Simulation summary

CsInMo2O8 [P-3m1] by SCAN (remark: doubtful) => directionally averaged hole effective mass (harmonic mean) 3.345 m0
Al2AsSb [F-43m], -1% biaxial strain in the (001) plane by GGA-PBE => directionally averaged hole effective mass (harmonic mean) 0.195 m0
KCaCO3F [P-6m2], -1% biaxial strain parallel to (0001) by revTPSS (remark: doubtful) => directionally averaged hole effective mass (harmonic mean) 1.410 m0
Mg4Zn3O7 [R-3m], +1.5% axial strain in the [0001] direction by GGA-PBEsol => directionally averaged hole effective mass (harmonic mean) 1.108 m0, strain energy 1.786 meV/atom, uniaxial stress σ (positive in tension) 4.230 GPa
ordered Ge1.5Si1.5N4 [Pm], -1.5% biaxial strain parallel to (100) by mBJ (remark: doubtful) => directionally averaged hole effective mass (harmonic mean) 5.774 m0
ordered Ga0.5Al0.5As [Cm] by LDA => directionally averaged hole effective mass (harmonic mean) 0.161 m0
ordered Mg0.2Zn0.8O [Imm2], +2.4% uniaxial deformation along [010], cell otherwise fixed by r²SCAN (remark: doubtful) => directionally averaged hole effective mass (harmonic mean) 0.708 m0
ordered In0.5Ga1.5O3 [Cm], P = 12 GPa by GGA-PBE (remark: doubtful) => directionally averaged hole effective mass (harmonic mean) 0.908 m0
BaSrHf2O6 [P4/mmm], +2.4% uniaxial strain along [001] by rev-vdW-DF2 (remark: doubtful) => directionally averaged hole effective mass (harmonic mean) 1.184 m0
Cd2HgF6 [P-3m1], -3% biaxial strain parallel to (0001) by GGA-PBEsol => directionally averaged hole effective mass (harmonic mean) 2.639 m0, strain energy 7.362 meV/atom, average in-plane normal stress (+ tensile, − compressive) -2.661 GPa
Ga2InP3 [P3m1] by GGA-PBEsol => directionally averaged hole effective mass (harmonic mean) 0.194 m0
Ga2AlAs3 [I-4m2] by r²SCAN => directionally averaged hole effective mass (harmonic mean) 0.171 m0, G_VRH 46.68 GPa, modulus of elasticity (Hill average) 115.6 GPa, νH 0.238, hardness (Vickers, empirical estimate) 7.048 GPa
ordered Ge0.25Si0.75O2 [Pmmm], P = 5 GPa by GLLB-SC => directionally averaged hole effective mass (harmonic mean) 1.471 m0
rock-salt lithium fluoride by r²SCAN (remark: doubtful) => directionally averaged hole effective mass (harmonic mean) 2.373 m0
CdAlGaTe4 [I-4] by LDA => directionally averaged hole effective mass (harmonic mean) 0.284 m0
BaSrTi2O6 [I4mm], -2.4% biaxial strain in the (001) plane by r²SCAN (remark: doubtful) => directionally averaged hole effective mass (harmonic mean) 1.242 m0
InGaAlP3 [Cm] by r²SCAN => directionally averaged hole effective mass (harmonic mean) 0.289 m0
BaPbSn2O6 [Amm2], -0.5% biaxial strain parallel to (001) by GGA-PBE (remark: doubtful) => directionally averaged hole effective mass (harmonic mean) 1.401 m0
LuInTa2O8 [P2], -1.5% biaxial strain parallel to (001) by r²SCAN => directionally averaged hole effective mass (harmonic mean) 1.500 m0, strain energy 5.086 meV/atom, average in-plane normal stress (+ tensile, − compressive) -4.526 GPa
SnF4 [I4/mmm] by LDA => directionally averaged hole effective mass (harmonic mean) 2.824 m0
CsInCl2 [Cmcm] by LDA => directionally averaged hole effective mass (harmonic mean) 0.618 m0
sodium lanthanum titanate [Amm2], under +1.8% shear between [010] and [001] by GGA-PBE (remark: doubtful) => directionally averaged hole effective mass (harmonic mean) 1.310 m0
Li3SbNi2O6 [C2/c] by GGA-PBEsol (remark: doubtful: the gap is so narrow that the bands may be inverted) => directionally averaged hole effective mass (harmonic mean) 8.685 m0
Sn5MgO6 [Pm] by LDA => directionally averaged hole effective mass (harmonic mean) 0.958 m0
ordered Hf0.5Zr0.5SiO4 [C222] by r²SCAN (remark: doubtful) => directionally averaged hole effective mass (harmonic mean) 4.541 m0
Zn3SSe2 [P3m1] by GLLB-SC => directionally averaged hole effective mass (harmonic mean) 0.318 m0
cubic barium tin oxide [Pm-3m], -0.5% axial strain in the [001] direction by GGA-PBE (remark: doubtful) => directionally averaged hole effective mass (harmonic mean) 1.014 m0
double perovskite LiLa2TaO6, +2% equibiaxial strain in (001), other strain components zero by GGA-PBEsol (remark: doubtful) => directionally averaged hole effective mass (harmonic mean) 2.157 m0
LaZrNO2 [I212121], cell parameters taken from LaTiNO2 by r²SCAN => directionally averaged hole effective mass (harmonic mean) 1.148 m0
In3GaAlP5 [R3m] by r²SCAN => directionally averaged hole effective mass (harmonic mean) 0.231 m0
YScTa2O8 [P2] by LDA => directionally averaged hole effective mass (harmonic mean) 1.964 m0
Cu2CaO2 [I41/amd] by GGA-PBE (remark: doubtful) => directionally averaged hole effective mass (harmonic mean) 0.628 m0